Within PBE0-1/3, Mg2SnPbS2Se2 (Cm) (+2% uniaxial strain along [001], other dimensions held) is found to have a theoretical band gap of 2.57 eV.

BaMgInSn2 (I-4m2) was studied in DFT (PBEsol), where its single-crystal elastic constant C33 equals 61.47 GPa, its single-crystal elastic constant C44 equals 9.67 GPa, its ν (Hill average) equals 0.344, its longitudinal wave speed cL in a polycrystal equals 3.190 km/s, its polycrystalline transverse sound velocity equals 1.554 km/s and its θD from elastic constants equals 168.5 K.

ordered In0.6Al0.4N (R3m, no. 160) was studied in PET-OMat-S (machine-learned potential), where its ΔHf equals -0.44 eV per atom.

Within DFT (PBEsol), BaZnH2O2At2 (Cm) is found to have an effective mass of electrons of 0.27 m₀.

Within PBE0, HfZr2S2Se4 (P3m1, no. 156) (+1.5% biaxial strain in the (0001) plane, other dimensions held) is found to have a theoretical band gap of 1.84 eV.

ordered Cd0.5Zn0.5S0.25Te0.75 (Amm2, no. 38) was studied in AK13, where its theoretical band gap equals 1.52 eV.

ZrRuFeSn (F-43m, no. 216) was studied in HSEsol, where its mean atomic volume equals 15.4 Å³ per atom.

TiP-type molybdenum monocarbide (at 12 GPa) was studied in DFT (PBEsol), where its lowest Γ-point phonon frequency excluding acoustic modes (imaginary reported as negative) equals 157.6 cm⁻¹.

GaAl2P2As (Imm2, no. 44) was studied in DD-RSH-CAM, where its theoretical lowest direct bandgap equals 2.456 eV.

Ti6InBi (P-6m2, no. 187) was studied in DFT (r2SCAN) (remark: doubtful: the cell and its end members may not have kept one structure), where its mixing energy relative to Ti3In and Ti3Bi in the P63/mmc structure equals -8.501 meV atom⁻¹.

Within DFT (r2SCAN), tetragonal strontium hafnate (I4/mcm, no. 140) (+4.5% biaxial strain in the (100) plane, other dimensions held) is found to have a lowest Γ-point phonon frequency excluding acoustic modes (imaginary reported as negative) of -55.18 cm⁻¹, an orientationally averaged electronic relative permittivity εr,∞ of 4.081 and a directionally averaged long-wavelength refractive index of 2.020.

Within DFT (PBEsol), SrCa2Sb2 (P-3m1, no. 164) is found to have a ΔHf of -1.04 eV per atom.

SnZr3SeTe7 (Pm, no. 6) was studied in rVV10, where its average DOS within approximately ±0.4 eV of the Fermi level equals 0.365 states/eV per atom, its Hill shear modulus equals 14.26 GPa, its Young's modulus E in the Hill approximation equals 36.67 GPa and its ν (Hill average) equals 0.286.

iron(III) niobate (Pnc2, no. 30) was studied in MVS (remark: not the ground state), where its magnetic moment per atom equals 0.83 μB/atom.

Within r2SCAN+D3(BJ), PtNO2F6 (Cmmm, no. 65) (remark: without LO-TO splitting) is found to have a highest phonon wavenumber at q = 0 (without LO–TO splitting) of 2446 cm⁻¹.

TeSe2 (C2) (+1.6% uniaxial strain along [010], other dimensions held) was studied in optB86b-vdW (remark: doubtful: it relaxed to a cell whose proportions differ from the given one's by over 8%), where its elastic strain energy equals 0.769 meV atom⁻¹ and its σ (uniaxial, tension positive) equals 0.614 GPa.

MgAl2SnO6 (R3) (+1.5% biaxial strain in the (0001) plane, other dimensions held) was studied in PBE0-1/3, where its theoretical band gap equals 6.48 eV.

Within MACE-MPA-0 (machine-learned potential), PdAu2Zn2 (R-3m, no. 166) (-1.5% biaxial strain in the (0001) plane) is found to have an elastic strain energy of 4.379 meV atom⁻¹ and an average in-plane stress (tensile positive) of -2.895 GPa.

PdAuIn (Imma) was studied in rVV10 (remark: doubtful: it includes the strain energy of another functional's geometry), where its ΔHf equals -0.23 eV per atom.

Rb2MoCl4Br2 (I4/mmm, no. 139) was studied in hybrid DFT (HSE06), where its theoretical band gap equals 1.38 eV.

BAl2As2Sb (Pm, no. 6) was studied in DFT (r2SCAN), where its mean atomic volume equals 21.4 Å³ per atom.

V2B (I4/mcm, no. 140) was studied in optB88-vdW, where its ΔHf equals -0.53 eV per atom.

Within DFT (r2SCAN), Ca3Hf3Sb2P4 (P-1, no. 2) is found to have a mean atomic volume of 23.2 Å³ per atom.

Within HISS, LuGaSe2 (Pm, no. 6) is found to have a theoretical lowest direct bandgap of 0.920 eV.